Relaxed structures from a DFT study of randomly placed Ta atoms on Zr sites in ZrN (Fm-3m); 12.0 per 100 lattice sites, or 24% of the Zr sites

They can include metastable forms, forms that only their symmetry keeps from distorting, and reference structures, such as a clean host or a free molecule. Many lattices were held, and may come from another functional. Learned potentials proposed many of the starting structures, and made any amorphous part.

A periodic cell (104 N, 25 Ta and 79 Zr atoms), relaxed in PBEsol with the lattice free:
208
Lattice="6.7648 -9.0145 6.765 -11.2612 -6.7586 -0.0105 4.4992 -6.7673 -11.2728" pbc="T T T"
N -4.514 -15.825 -9.079
N -2.261 -13.528 -9.067
Zr -4.505 -13.533 -9.038
Zr -0.017 -13.52 -9.022
N -4.53 -11.269 -8.979
Zr -2.26 -11.273 -9.028
N 0.006 -11.257 -8.988
Zr 2.259 -11.26 -9.019
N -2.253 -9.009 -9.018
Zr -0.001 -9.006 -9.017
N 2.253 -9.009 -8.987
Zr 4.506 -9.024 -9.027
Zr 2.225 -6.758 -9.025
N 4.491 -6.766 -9.016
N -0.045 -18.023 -6.768
Zr -4.493 -15.791 -6.778
Zr -0.018 -15.767 -6.751
N 2.251 -15.768 -6.75
N -4.513 -13.488 -6.781
Zr -2.26 -13.511 -6.777
N -0.005 -13.473 -6.761
Ta -4.515 -11.28 -6.766
Ta 0.026 -11.261 -6.76
Zr 4.512 -11.279 -6.755
N 6.784 -11.264 -6.77
N 2.227 -11.227 -6.767
N 0.028 -9.053 -6.782
N -4.483 -9.016 -6.761
Zr -2.244 -9.012 -6.761
Ta 2.225 -9.025 -6.776
N 4.455 -9.021 -6.782
Zr -0.017 -6.776 -6.773
Zr 4.495 -6.764 -6.762
Zr 2.238 -4.529 -6.757
Ta -2.273 -18.068 -6.731
N -2.26 -15.831 -6.746
Zr 2.254 -13.507 -6.744
N 4.516 -13.548 -6.706
Zr 6.772 -13.5 -6.724
N -6.727 -11.262 -6.75
N -2.244 -11.26 -6.747
N 2.237 -6.819 -6.732
N -2.313 -17.941 -4.566
N -4.458 -11.264 -4.556
N -0.018 -11.26 -4.553
N 2.254 -8.981 -4.563
N -4.468 -6.764 -4.55
N -0.072 -20.287 -4.509
Zr 2.242 -20.304 -4.509
Zr -0.035 -18.031 -4.512
N 2.239 -18.043 -4.5
Zr 4.518 -18.025 -4.516
N 6.772 -18.006 -4.543
N -4.446 -15.872 -4.541
Ta 6.744 -15.853 -4.52
N -0.012 -15.778 -4.495
Zr 2.266 -15.768 -4.493
Ta -2.227 -15.69 -4.528
N 4.543 -15.722 -4.488
N 8.96 -15.686 -4.496
N 6.763 -13.619 -4.475
Zr -4.505 -13.523 -4.528
N -2.25 -13.505 -4.532
Zr 0.005 -13.519 -4.51
Ta 4.551 -13.488 -4.51
Ta 8.98 -13.457 -4.518
Ta 6.753 -11.365 -4.498
Zr -6.763 -11.283 -4.499
Ta -2.239 -11.32 -4.532
Zr 2.266 -11.27 -4.51
N 4.541 -11.298 -4.506
N -2.247 -9.066 -4.521
Zr -4.489 -9.004 -4.525
Zr -0.001 -9.006 -4.541
Zr 4.502 -9.027 -4.527
Ta -2.275 -6.784 -4.536
N -0.003 -6.763 -4.537
Ta 2.268 -6.766 -4.515
N 4.472 -6.784 -4.511
N 2.252 -4.556 -4.49
Zr -0.003 -4.521 -4.531
N 2.324 -13.511 -4.442
N -6.742 -9.023 -4.447
Zr -0.023 -20.28 -2.253
Zr -2.266 -18.045 -2.298
Zr -4.484 -15.794 -2.291
N -2.23 -15.786 -2.315
Zr 4.508 -15.752 -2.253
N 6.747 -15.715 -2.307
N -4.479 -13.537 -2.271
Zr -2.225 -13.526 -2.275
N 4.519 -13.53 -2.258
Ta 6.774 -13.491 -2.308
N 8.957 -13.532 -2.297
Zr -4.514 -11.267 -2.271
N -2.252 -11.265 -2.318
Zr 0.008 -11.272 -2.273
Zr 4.51 -11.307 -2.266
N 6.75 -11.3 -2.298
N -4.565 -9.009 -2.27
Zr -2.269 -9.003 -2.279
N -0.017 -9.006 -2.279
Zr 2.252 -9.023 -2.27
N 4.515 -9.02 -2.27
Zr -4.53 -6.758 -2.269
Zr -0.006 -6.756 -2.285
N 2.25 -6.765 -2.297
N -2.269 -6.744 -2.317
Zr 4.505 -6.745 -2.254
Zr -2.252 -4.489 -2.284
N -0.004 -4.478 -2.276
Ta -0.039 -2.268 -2.263
N 0 -18.021 -2.247
Zr 2.262 -18.019 -2.24
Zr 0.025 -15.765 -2.243
N 2.266 -15.735 -2.2
N 0.064 -13.519 -2.211
Ta 2.262 -13.526 -2.228
N 2.263 -11.314 -2.25
N -6.764 -11.199 -2.2
N -9.046 -9.017 -2.213
Ta -6.772 -8.99 -2.224
N -6.762 -6.753 -2.224
Zr 2.253 -4.496 -2.235
N 6.716 -13.551 -0.077
N -2.242 -18.044 -0.018
Zr 0.027 -18.026 0.009
N -4.477 -15.786 -0.019
Zr -2.216 -15.781 -0.016
Ta 2.269 -15.776 0.006
N 0.067 -15.735 0.01
N 4.469 -15.735 0.018
N 2.272 -13.588 -0.036
Zr -4.489 -13.514 -0.012
N -2.192 -13.525 -0.009
Ta 0.012 -13.525 -0.003
Ta 4.518 -13.52 -0.002
Ta -6.774 -11.291 -0.001
N -4.557 -11.256 -0.017
Zr -2.254 -11.271 -0.019
N -0.002 -11.314 -0.018
Zr 2.256 -11.306 -0.001
N 4.505 -11.305 -0.005
Zr 6.756 -11.301 -0.015
Ta -8.975 -8.986 -0.019
N -6.8 -9.046 -0.018
Zr -4.55 -8.999 -0.014
N -2.283 -9.016 -0.011
Zr -0.008 -9.022 -0.008
N 2.252 -9.022 0
Zr 4.512 -9.016 -0.004
N -8.995 -6.799 -0.012
Ta -6.782 -6.796 -0.014
Zr -2.267 -6.76 -0.016
N -0.007 -6.761 0.001
N -4.565 -6.727 -0.018
Zr 2.261 -6.738 0
N 4.523 -6.731 0.018
N -6.771 -4.564 -0.049
Zr -4.514 -4.468 -0.024
N -2.241 -4.491 -0.025
Zr 0.017 -4.494 -0.014
N 2.284 -4.443 0.044
N 0.064 -2.253 -0.046
Zr -2.245 -2.231 -0.005
Zr -0.005 -0.009 -0.003
N -2.227 -15.789 2.249
N 4.509 -13.587 2.19
Zr 2.259 -13.538 2.227
Zr -4.527 -11.262 2.246
N -2.263 -11.271 2.239
Zr -6.775 -9.018 2.238
Ta 2.263 -4.516 2.228
Zr -2.239 -18.045 2.266
Zr -4.491 -15.793 2.251
Zr 0.026 -15.772 2.254
N -4.495 -13.527 2.25
Zr -2.23 -13.529 2.256
N 0.016 -13.528 2.257
N -6.802 -11.256 2.273
Zr 0.008 -11.287 2.252
N 2.257 -11.276 2.292
Zr 4.511 -11.285 2.26
N 6.765 -11.283 2.271
N -4.517 -9.01 2.252
Zr -2.254 -9.009 2.256
N 0 -9.02 2.266
Zr 2.257 -9.014 2.269
N 4.517 -9.02 2.268
Zr 0.012 -6.753 2.272
N -2.254 -6.749 2.258
N 2.261 -6.724 2.276
Zr 4.505 -6.739 2.273
N 0.051 -4.503 2.251
N -4.49 -15.811 4.5
Zr -2.226 -15.796 4.517
Zr -4.505 -13.508 4.513
N -2.218 -13.537 4.512
Ta -0.008 -13.532 4.513
N 2.215 -13.477 4.483
Zr -2.238 -11.272 4.51
N 0.064 -11.335 4.504
Ta 2.281 -11.252 4.512
N 4.51 -11.25 4.513
Zr 0.021 -9.038 4.538
Zr 4.503 -9.012 4.534
N 4.518 -6.742 4.55
N 2.264 -9.028 4.553

A periodic cell (104 N, 25 Ta and 79 Zr atoms), relaxed in PBEsol with the lattice free:
208
Lattice="-11.2602 0.002 -6.7656 -4.4977 9.0177 9.0077 4.495 9.0171 -9.0084" pbc="T T T"
Ta -6.762 9.006 -15.745
N -6.742 9.002 -13.557
Ta -4.54 8.987 -13.559
N -6.762 6.759 -11.328
Zr -6.738 9.023 -11.293
N -0.024 9.023 -11.256
N -4.512 9.072 -11.292
N -6.71 11.287 -11.269
Zr -4.504 6.785 -11.244
Zr -2.286 9.028 -11.24
Ta -4.496 11.27 -11.234
Zr -9.003 4.5 -9.011
N -6.703 4.511 -9.007
Ta -2.29 6.747 -8.987
N -8.992 6.764 -9.017
Zr -6.732 6.763 -9.028
N -4.477 6.812 -8.996
Zr -9 9.024 -9.017
N -6.699 9.022 -9.041
N -2.274 8.99 -9.003
Zr -0.012 9.031 -9.002
N 2.28 9.03 -9.009
Ta -4.479 9.065 -9.036
N -4.49 11.246 -9.043
Ta -2.305 11.247 -9.03
N -8.984 11.286 -9.023
Zr -6.735 11.281 -9.015
Zr -9.025 13.549 -9.02
N -6.763 13.532 -8.98
Zr -2.285 4.536 -6.761
Ta -4.479 6.74 -6.818
N -6.705 6.776 -6.784
Zr -0.018 6.776 -6.756
N 2.286 6.775 -6.768
N -4.495 8.945 -6.781
N -8.994 9.029 -6.763
Zr -6.725 9.02 -6.775
Zr -2.274 8.998 -6.772
Zr 2.251 9.034 -6.767
N -0.009 9.067 -6.753
Zr -4.489 11.244 -6.782
N -2.193 11.248 -6.822
Zr -9.006 11.298 -6.762
N -6.742 11.312 -6.757
Ta 0.023 11.273 -6.769
N 2.223 11.314 -6.761
Ta -6.756 13.527 -6.765
N -4.532 13.507 -6.774
Zr -2.241 13.503 -6.777
N -8.969 13.599 -6.765
N -6.829 15.737 -6.765
N -11.238 15.83 -6.787
Zr -9.022 2.236 -6.74
N -6.763 2.256 -6.742
Zr -11.271 4.504 -6.732
N -9.018 4.491 -6.726
Zr -6.751 4.521 -6.748
N -4.517 4.553 -6.74
Zr -9.008 6.754 -6.749
N -2.287 6.767 -6.727
Zr -11.259 9.011 -6.747
Ta -9.048 15.813 -6.714
N -4.49 6.774 -4.598
N 0.003 11.274 -4.559
Zr -11.254 2.266 -4.515
Zr -6.787 2.268 -4.489
N -4.521 2.309 -4.496
N -11.286 4.544 -4.493
Ta -9.024 4.527 -4.517
N -6.768 4.511 -4.505
Ta -4.486 4.517 -4.493
Zr -0.015 4.509 -4.504
N -2.294 4.558 -4.503
Ta -11.227 6.742 -4.517
N -9.019 6.725 -4.508
Zr -6.743 6.753 -4.528
Ta -2.296 6.765 -4.492
N -0.067 6.761 -4.486
Zr 2.245 6.752 -4.516
N -11.252 8.968 -4.461
Zr -9.011 9.007 -4.507
N -6.706 9.009 -4.522
Ta -4.483 9.027 -4.502
N -2.284 8.971 -4.524
Zr -0.017 9.014 -4.509
N 2.246 9.01 -4.51
N -4.502 11.226 -4.532
Zr -11.263 11.268 -4.506
N -9.006 11.282 -4.503
Zr -6.751 11.269 -4.51
Zr -2.253 11.254 -4.526
Zr 2.251 11.284 -4.523
N -6.758 13.531 -4.544
Zr -4.504 13.509 -4.514
N -2.249 13.508 -4.473
Zr -0.001 13.53 -4.517
N -11.265 13.574 -4.52
Zr -9.013 13.553 -4.513
Ta -11.24 15.802 -4.529
N -9.047 15.821 -4.511
Zr -6.787 15.788 -4.516
N -4.527 15.771 -4.505
N -9.027 2.246 -4.444
N -2.265 2.249 -2.252
Zr -11.245 4.526 -2.27
N -8.999 4.459 -2.307
Zr -6.754 4.499 -2.266
Zr -2.276 4.514 -2.251
Zr -9.015 6.748 -2.269
N -11.257 6.816 -2.306
N -6.749 6.754 -2.273
Zr -4.49 6.752 -2.293
N -2.248 6.767 -2.254
Ta -11.265 9.026 -2.254
N -9.053 9.009 -2.258
Zr -6.762 9.016 -2.265
N -4.516 9.005 -2.305
Zr -2.261 9.013 -2.271
N -11.294 11.235 -2.253
Ta -13.503 11.269 -2.258
Zr -4.511 11.263 -2.268
N -2.257 11.311 -2.262
Zr 0.002 11.289 -2.264
Zr -11.256 13.522 -2.257
N -4.465 13.522 -2.259
Ta -2.256 13.527 -2.251
N -0.048 13.576 -2.273
N -2.205 15.735 -2.251
Ta 0.014 15.781 -2.274
Zr 0.006 2.235 -2.249
N -6.797 2.256 -2.221
Zr -4.526 2.269 -2.241
N -4.517 4.513 -2.24
N -0.007 4.494 -2.238
Zr -0.004 6.76 -2.233
N 0.003 9.025 -2.24
N -13.464 9.059 -2.24
Zr -9.012 11.279 -2.245
N -6.768 11.277 -2.218
N -8.999 13.546 -2.206
Zr -6.755 13.537 -2.239
N -6.747 15.794 -2.201
Zr -4.503 15.781 -2.245
N -0.026 2.202 0.002
N -4.581 2.306 0.04
Zr -2.279 2.269 0.013
N -6.685 4.447 -0.014
Zr -8.998 4.492 -0.016
Ta -4.453 4.517 0.017
N -2.264 4.54 0.02
N -4.468 6.717 -0.025
Ta -2.272 6.738 0
N -13.55 6.772 0.05
Zr -11.275 6.769 -0.013
N -9.012 6.759 -0.012
Zr -6.745 6.758 -0.006
Zr -13.52 9.01 0.004
N -11.266 9.023 -0.044
Zr -9.011 9.029 -0.01
Zr -4.496 8.999 -0.018
N -2.245 8.956 0
N -6.753 9.063 -0.012
N -13.497 11.264 -0.029
Zr -11.254 11.273 -0.004
N -8.973 11.345 0.004
Ta -6.767 11.272 -0.005
N -4.555 11.261 -0.009
Zr -2.26 11.263 0.003
N -0.008 11.286 -0.007
N -6.781 13.526 0.002
Zr -4.512 13.531 -0.006
N -2.253 13.521 -0.041
Ta -8.982 13.565 0.003
Zr 0.002 13.555 -0.015
N -4.545 15.79 0.001
Zr -2.235 15.785 -0.009
N -0.038 6.751 0.052
N -4.479 4.46 2.208
Ta -2.298 4.496 2.221
Zr -4.471 6.741 2.246
N -2.173 6.704 2.203
Zr -9.022 6.762 2.243
Zr -11.285 9.011 2.249
N -9.022 9.041 2.247
Zr -6.755 9.022 2.24
N -4.495 9.003 2.245
N -6.755 11.29 2.202
N -4.519 13.532 2.249
Zr -2.251 13.524 2.245
N -6.749 6.755 2.255
N -13.561 8.986 2.272
Zr -2.236 8.994 2.267
Zr -9.003 11.305 2.25
Zr -4.501 11.267 2.25
N -2.252 11.253 2.299
N -2.24 4.523 4.446
Zr -6.751 6.751 4.514
N -4.504 6.756 4.54
Zr -2.244 6.769 4.494
N -11.316 9.028 4.51
Zr -9.015 9.027 4.503
N -6.749 9.02 4.501
Zr -4.484 9.009 4.518
Zr -6.759 11.286 4.497
N -4.458 11.269 4.503
N -2.26 13.479 4.503
Zr -6.748 9.005 6.763
N -4.504 8.967 6.819

A periodic cell (104 N, 25 Ta and 79 Zr atoms), relaxed in PBEsol with the lattice free:
208
Lattice="-0.0009 -9.0011 8.9999 -4.5132 9.0155 9.0147 -13.5502 -2.2573 -2.2556" pbc="T T T"
N -13.542 -2.252 -0.003
Zr -11.281 -2.251 -0.003
N -9.007 -2.289 0.02
Ta -6.8 -2.256 -0.009
Zr -9.035 -0.024 0.022
N -6.78 -0.045 0.01
Zr -11.27 -4.504 2.238
N -9.037 -4.536 2.19
Zr -6.8 -4.501 2.244
Ta -9.019 -2.269 2.233
N -6.816 -2.251 2.195
Zr -4.541 -2.239 2.241
N -4.528 0.043 2.248
Zr -2.265 0.022 2.241
N -13.537 -4.504 2.263
N -11.239 -2.25 2.262
Zr -13.537 -2.245 2.259
N -2.266 -2.248 2.263
N -13.55 0.023 2.252
Zr -11.268 0.007 2.257
N -9.025 0.002 2.311
Zr -6.79 0 2.257
N -6.784 2.241 2.254
Ta -4.516 2.251 2.262
N -13.566 -6.758 4.545
Zr -11.309 -6.757 4.505
Zr -6.779 -6.762 4.503
N -9.045 -6.742 4.46
Zr -13.549 -4.509 4.526
N -11.288 -4.497 4.495
Zr -9.029 -4.484 4.478
N -6.778 -4.511 4.534
Zr -4.526 -4.516 4.529
N -2.256 -4.509 4.513
N -13.561 -2.247 4.531
Zr -11.278 -2.235 4.521
N -9.03 -2.203 4.459
Zr -6.787 -2.247 4.49
N -4.524 -2.25 4.51
Zr -2.255 -2.249 4.526
Zr -13.537 0.014 4.523
N -11.255 0.018 4.538
Ta -9.049 0 4.516
N -6.834 -0.006 4.546
Zr -4.538 0.02 4.509
N -2.264 0.023 4.511
N -9.027 2.204 4.454
Zr -6.778 2.237 4.5
Zr -15.796 2.253 4.505
N -13.536 2.269 4.545
Zr -11.276 2.256 4.51
N -4.531 2.261 4.503
Zr -2.278 2.277 4.509
N -13.53 -8.955 6.729
Zr -6.785 -9.009 6.747
N -11.319 -6.783 6.75
Zr -9.034 -6.753 6.747
Zr -0.022 -6.754 6.745
N -8.98 -4.492 6.736
Ta -6.74 -4.522 6.748
N -6.783 -2.258 6.729
Zr -9.037 -2.234 6.749
N -9.015 0.001 6.706
Ta -13.555 2.248 6.745
Zr -9.032 2.237 6.743
N -6.735 2.21 6.746
Ta -4.502 2.24 6.745
Zr -15.792 4.512 6.747
N -9.042 4.512 6.748
Zr -6.777 4.501 6.749
N -4.511 4.461 6.74
Ta -11.316 -9 6.752
N -9.085 -9.022 6.757
Ta -13.518 -6.751 6.756
N -2.33 -6.8 6.751
N -6.761 -6.72 6.753
Ta -4.557 -6.722 6.763
N -13.603 -4.535 6.771
Zr -11.294 -4.496 6.757
N -4.536 -4.52 6.803
Zr -2.266 -4.513 6.779
N -15.8 -2.291 6.819
Zr -4.528 -2.259 6.773
N -2.261 -2.26 6.819
Zr -13.546 -2.249 6.79
N -11.291 -2.216 6.806
Zr -15.789 -0.013 6.77
N -13.482 0.037 6.775
Ta -11.274 -0.004 6.756
Ta -6.76 0.007 6.768
N -4.568 0.021 6.757
Zr -2.282 0.009 6.782
N -15.766 2.248 6.757
N -11.328 2.217 6.758
N -2.275 2.263 6.768
N -13.542 4.454 6.803
Zr -11.3 4.511 6.767
Zr -13.538 6.742 6.76
N -11.29 6.759 6.757
Zr -13.554 -8.983 8.982
N -11.299 -8.99 8.973
Zr -4.523 -8.976 8.988
N -2.27 -8.977 8.953
Zr -0.01 -8.98 8.991
N -9.019 -6.773 9.028
Zr -6.749 -6.756 9.004
N -13.557 -6.728 8.974
Zr -11.292 -6.736 8.998
N -4.503 -6.7 9.021
Zr -2.27 -6.723 8.997
N -15.799 -4.451 8.999
Zr -13.561 -4.472 9.014
Zr -9.033 -4.509 9.004
N -6.732 -4.515 8.955
Ta -4.518 -4.503 8.999
N -11.291 -4.449 9.011
N -2.246 -4.442 9.012
Ta -15.764 -2.259 9.029
N -9.05 -2.256 9.027
Zr -6.78 -2.258 8.987
N -4.504 -2.294 9.009
Ta -11.243 -2.246 8.995
Ta -2.29 -2.241 9.007
N -15.844 -0.048 9.02
Zr -13.55 0.013 9.016
N -11.301 -0.028 8.961
Zr -9.037 -0.004 8.983
N -6.771 -0.007 8.974
Zr -4.504 -0.009 9.005
Zr -15.779 2.241 9.01
Zr -6.759 2.243 8.996
N -4.496 2.235 8.994
N -13.54 2.322 9.009
Zr -11.306 2.25 9.004
N -9.033 2.252 9.007
Zr -18.051 4.496 9.011
N -15.754 4.496 8.997
Ta -13.542 4.539 9.01
N -11.332 4.534 9.017
Zr -9.04 4.512 9.011
N -6.769 4.506 9.007
Zr -4.503 4.492 9.006
N -9.089 6.782 8.991
Zr -6.785 6.773 9.006
N -4.521 6.77 9.004
N -13.499 -2.224 9.059
N -15.799 -6.698 11.249
Ta -9.047 -6.724 11.241
Ta -15.802 -4.488 11.245
N -9.036 -4.509 11.246
Zr -6.779 -4.513 11.232
N -4.524 -4.524 11.204
Zr -2.267 -4.466 11.241
N -15.794 -2.282 11.223
Ta -9.039 -2.268 11.246
N -6.808 -2.264 11.239
Ta -13.614 -2.211 11.233
Zr -4.492 -2.238 11.248
N -9.034 -0.066 11.24
Zr -11.294 -0.021 11.24
Zr -13.541 -6.719 11.257
N -11.247 -6.733 11.256
N -2.302 -6.712 11.252
Zr -11.282 -4.463 11.258
N -13.578 -4.409 11.268
N -11.331 -2.243 11.268
Zr -15.788 -0.004 11.257
N -13.539 0.01 11.258
Zr -6.77 -0.005 11.252
N -4.443 0.041 11.251
Zr -18.056 2.25 11.266
Ta -13.528 2.217 11.275
Zr -9.022 2.241 11.272
N -15.753 2.252 11.26
N -11.309 2.25 11.259
N -6.729 2.25 11.256
Ta -4.514 2.255 11.261
N -9.036 4.512 11.28
Zr -6.761 4.501 11.267
N -4.497 4.462 11.266
N -15.812 -4.498 13.449
Zr -13.552 -4.482 13.513
N -11.296 -4.458 13.509
Zr -9.039 -4.506 13.487
N -6.775 -4.509 13.48
Zr -4.512 -4.498 13.485
N -9.076 -2.259 13.45
Zr -15.796 -2.242 13.49
N -13.507 -2.237 13.46
Ta -11.29 -2.247 13.519
Zr -6.788 -2.245 13.496
N -4.488 -2.246 13.498
Zr -13.541 0.007 13.499
N -11.28 -0.036 13.493
Zr -9.024 -0.004 13.51
N -6.761 0.005 13.539
Zr -4.506 0.003 13.497
Zr -6.768 2.253 13.516
N -4.499 2.251 13.46
N -15.816 0.01 13.553
N -9.032 2.248 13.58
Zr -9.044 -2.226 15.737
Zr -4.524 -2.241 15.747
N -15.806 -2.196 15.751
N -6.783 -2.213 15.753
Ta -6.767 0.005 15.759
N -4.538 0.004 15.752
N -9 0.075 15.757
